Simulation summary

solid Hf(C8H13O3)4 (C8H13O3 has SMILES CC([O-])=CC(=O)OC(C)(C)C), molecular crystal, space group I41/a, 2 formula units per primitive cell, hypothetical packing copied from the Zr analogue by rev-vdW-DF2 (remark: this method missed its lab check on differences between like compounds) -> change in zero-point energy on sublimation -5.4 kJ/mol